Simulation summary

Calculations on orthorhombic TiHfGe2 [Pmma] ((001) in-plane biaxial strain of +1.5%) with MACE-MPA-0 (machine-learned potential) (remark: doubtful) yield an E_strain of 6.268 meV/atom and a mean in-plane stress σ_∥ (positive = tensile) of 3.601 GPa.

With MACE-MPA-0 (machine-learned potential), we obtain for orthorhombic Ru3VZr2Si3 [Amm2] ((001) in-plane biaxial strain of +2.4%) an average volume per atom of 15.7 Å3/atom.